CaLi2 (space group I41/amd), Ba substituting for Ca, 1 in 8 by PET-MAD-S 1.6 (machine-learned potential) => substitution energy E_sub 0.2 eV
WSSe (space group No. 164), point defect I(Se), 1 in 8 by MACE-MPA-0+D3(BJ) (machine-learned potential) => substitution energy E_sub 1.0 eV
Ti2InN (space group No. 194), point defect S(N), 1 in 8 by GGA-PBE (remark: doubtful: it includes the strain energy of another functional's geometry) => substitution energy E_sub 2.1 eV
cubic Laves phase NbCr2, point defect Ti(Cr), 1 in 16 by GGA-PBE => substitution energy E_sub -0.1 eV
Li3Ga2 (space group No. 166), point defect Sn(Ga), 1 in 14 by GGA-PBE (remark: doubtful: it includes the strain energy of another functional's geometry) => substitution energy E_sub 0.0 eV
TaNbP2 (space group No. 187), vanadium atom occupying a Ta lattice site, 1 in 9 by rSCAN (remark: doubtful: it includes the strain energy of another functional's geometry) => substitution energy E_sub 0.6 eV
calcium chloride (CaCl2) (space group No. 166), point defect S(Cl), 1 in 32 by r2SCAN+rVV10 (remark: doubtful: it includes the strain energy of another functional's geometry) => substitution energy E_sub 3.6 eV
In2Al3As5 (space group No. 8), point defect Se(As) (site 2 of 3), 1 in 15 by rev-vdW-DF2 (remark: doubtful) => substitution energy E_sub 0.2 eV
TaSe2 (space group P63/mmc), Cl substituting for Se, 1 in 16 by optB88-vdW (remark: doubtful: it includes the strain energy of another functional's geometry) => substitution energy E_sub -1.1 eV
InGaPAs (space group R3m), Te substituting for As (next to 4 Ga), 1 in 8 by LDA (remark: doubtful: it includes the strain energy of another functional's geometry) => substitution energy E_sub 0.6 eV
wolframite-type manganese molybdate, point defect Ga(Mn), 1 in 4 by GGA-PBEsol (remark: not the ground state) => substitution energy E_sub -0.1 eV
GaAl2Sb3 (space group I-4m2), Si substituting for Sb (next to 4 Al), 1 in 15 by GGA-PBE (remark: doubtful: it includes the strain energy of another functional's geometry) => substitution energy E_sub 1.1 eV